Calculated properties

* Y4PdSn3 [Pmm2]: r²SCAN unscreened intraband plasma energy 2.69 eV, minimum unscreened plasma energy over polarizations 1.72 eV, ħω of the lowest plasmon 13.22 eV, total solar absorptance of an opaque surface 50 %, visible light transmittance of a 10 nm film 36 %, hyperbolic bandwidth 0.00 eV
* Ni9AlAs2 [P4/mmm]: r²SCAN unscreened intraband plasma energy 2.35 eV, minimum unscreened plasma energy over polarizations 1.91 eV, ħω of the lowest plasmon 18.81 eV, LSPR quality factor −ε′/ε″ (λ = 633 nm) 0.59, total solar absorptance of an opaque surface 35 %, visible light transmittance of a 10 nm film 21 %
* La5MgAl4 [P4/mmm]: r²SCAN unscreened intraband plasma energy 2.43 eV, minimum unscreened plasma energy over polarizations 1.85 eV, ħω of the lowest plasmon 11.73 eV, LSPR quality factor −ε′/ε″ (λ = 633 nm) 0.17, total solar absorptance of an opaque surface 38 %, visible light transmittance of a 10 nm film 19 %
* SrCaCuGeSi2 [Fmmm]: r²SCAN unscreened intraband plasma energy 1.99 eV, minimum unscreened plasma energy over polarizations 1.50 eV, ħω of the lowest plasmon 13.57 eV, total solar absorptance of an opaque surface 59 %, visible light transmittance of a 10 nm film 26 %, hyperbolic bandwidth 0.00 eV
* Rh3Te8 [R-3]: r2SCAN+rVV10 unscreened intraband plasma energy 2.42 eV, minimum unscreened plasma energy over polarizations 1.58 eV, ħω of the lowest plasmon 19.14 eV, total solar absorptance of an opaque surface 50 %, visible light transmittance of a 10 nm film 20 %, hyperbolic bandwidth 0.07 eV
* Zr3Rh2Au [P4/mmm]: r²SCAN unscreened intraband plasma energy 5.15 eV, minimum unscreened plasma energy over polarizations 2.86 eV, ħω of the lowest plasmon 12.20 eV, LSPR quality factor −ε′/ε″ (λ = 633 nm) 0.81, total solar absorptance of an opaque surface 36 %, visible light transmittance of a 10 nm film 47 %
* Sm-type Y: r²SCAN unscreened intraband plasma energy 2.67 eV, minimum unscreened plasma energy over polarizations 1.45 eV, ħω of the lowest plasmon 11.91 eV, LSPR quality factor −ε′/ε″ (λ = 633 nm) 0.11, total solar absorptance of an opaque surface 45 %, visible light transmittance of a 10 nm film 27 %
* Mg7Ag [Fm-3m]: r²SCAN unscreened intraband plasma energy 7.56 eV, ħω of the lowest plasmon 10.58 eV, LSPR quality factor −ε′/ε″ (λ = 633 nm) 2.9, total solar absorptance of an opaque surface 11 %, visible light transmittance of a 10 nm film 25 %, average imaginary part of the interband relative permittivity (800–2500 nm) 47